DFT results

Formula  Space group  Functional  Unscreened plasma frequency [eV]  rms band velocity at the Fermi level [×10⁵ m/s]  ρ0 × λ [×10⁻¹⁶ Ω m²]  Minimum unscreened plasma frequency [eV]  Maximum plasma frequency [eV]  Product of resistivity and electron mean free path along the most favourable axis [×10⁻¹⁶ Ω m²]
La2YSe3  P-3m1  r²SCAN+rVV10  5.16  6.90  13.7  5.02  5.44  12.5
PtAlO2  P63/mmc, No. 194  DFT (r2SCAN)  4.89  8.47  19.6  0.50  5.98  13.1